Calculated properties

When Au<sub>3</sub>Sn<sub>5</sub>Sb [No. 10] is calculated with r²SCAN, the Sb 5s electron count per atom (filled states) is 1.8, the barycentre of the filled part of the Sb 5s band referenced to the Fermi energy is -9.35 eV, the Sb 5p electron count per atom (filled states) is 3.4 and the barycentre of the filled part of the Sb 5p band referenced to the Fermi energy is -3.10 eV.